Ge(111), with one H on each top Ge atom, etch step (*Ge)GeH2(OH) + H2O(g) → *GeH + GeH2(OH)2(g) (H2O breaking the last Ge-Ge back bond), 1.25 nm² cell by HSE06-D3(BJ)//r²SCAN+rVV10 (remark: r2SCAN+rVV10 missed its lab check on barriers) -> barrier height ΔE‡ above the adsorbed pre-reaction complex 1.60 eV, ΔE‡ measured from the separated reactants 1.30 eV, reverse barrier from the adsorbed products 1.09 eV
bare, siloxane-bridged (0001) surface of α-quartz SiO$_2$, reaction H2 → H* + H* (dissociative adsorption), 1.44 nm² supercell by HSE06-D3(BJ)//r²SCAN+rVV10 (remark: r2SCAN+rVV10 missed its lab check on barriers; another bond may react more easily; may be largely strain) -> intrinsic activation energy (adsorbed state to transition state) 3.15 eV, E(TS) − E(separated reactants) 3.10 eV, E$_a$,rev 0.72 eV
Si0.5Ge0.5(100), with OH on each dimer's Si and H on its Ge, on alternate sides of the row, etch step (*Ge)2(*GeH)Si(OH) + H2O(g) → (*Ge)2Si(OH)2 + *GeH2 (H2O breaking the Si-Ge dimer bond), at the Si that starts bonded to O at 1.66, Ge at 2.39, Ge at 2.39 and Ge at 2.46 Å, whose 2.46 Å bond breaks, 1.22 nm² cell by rev-vdW-DF2//r²SCAN+rVV10 (remark: r2SCAN+rVV10 missed its lab check on barriers; one random arrangement of the alloy) -> barrier height ΔE‡ above the adsorbed pre-reaction complex 1.24 eV, ΔE‡ measured from the separated reactants 0.66 eV, E$_a$,rev 1.48 eV
amorphous InGaZnO$_4$ with a surface OH density of 6.9 nm⁻², reaction O-H* + ZnMe2 → O-ZnMe* + CH4 (first ligand exchange), 1.16 nm² supercell by rev-vdW-DF2//r²SCAN+rVV10 (remark: r2SCAN+rVV10 missed its lab check on barriers; one patch of a glass that a learned potential made) -> intrinsic activation energy (adsorbed state to transition state) 0.56 eV, E(TS) − E(separated reactants) -0.16 eV, reverse barrier from the adsorbed products 1.19 eV, largest energy rise from any state to any later state along the reaction coordinate, including product desorption 0.56 eV
hydroxylated anatase TiO$_2$(001) with 4.7 terminal OH/nm², reaction O-Ti(OiPr)3* → O-TiH(OiPr)2* + Me2C=O (β-hydride elimination; following O-H* + Ti(OiPr)4 → O-Ti(OiPr)3* + iPrOH; the grafted Ti is bonded to one O and one OH of the surface), 1.28 nm² surface cell by RPBE//r²SCAN+rVV10 (remark: not checked against measurements; the saddle may be that of another motion) -> E$_{act}$ 2.41 eV, reverse barrier from the adsorbed products 0.20 eV
hydroxylated hexagonal La$_2$O$_3$(0001) at a coverage of 10.0 OH per nm², reaction O-H* + SiH3(NiPr2) → O-SiH3* + HNiPr2 (first ligand exchange), 1.20 nm² surface cell by HSE06-D3(BJ)//r²SCAN+rVV10 (remark: r2SCAN+rVV10 missed its lab check on barriers; a higher saddle may lie on the way) -> ΔE‡ (from the adsorbed state) 0.26 eV, apparent barrier referenced to separated reactants -0.84 eV, reverse barrier from the adsorbed products 0.90 eV, overall barrier height, largest energy difference between any state and a later, higher one, counting desorption 0.53 eV
Cu(111) surface, no adsorbates or surface termination groups, reaction NMe2* → MeN=CH2* + H* (ligand's decomposition on a metal; following HNMe2 → NMe2* + H), 0.88 nm² surface cell by RPBE//r²SCAN+rVV10 -> E$_{act}$ 1.00 eV, E$_a$,rev 0.97 eV
amorphous SiO_x (x = 1.5) in a supercell of composition Si$_{44}$O$_{66}$, reaction Si-O + NH3 → Si-NH2 + H-O of one molecule with one Si-O bond, one typical bond, r = 1.61 Å, θ(Si–O–Si) = 165°, nearest neighbors of attacked Si: 4 O, of leaving O: 2 Si by r²SCAN on r²SCAN+rVV10 geometries (remark: barely checked against measurements; the glass is a bond-switching model; other bonds change too; probably about 0.2 eV too low, to judge by coupled cluster on molecules; includes the molecule's move from another atom, where it may react more easily) -> transition-state energy above the molecule's lowest state beside the bond 2.60 eV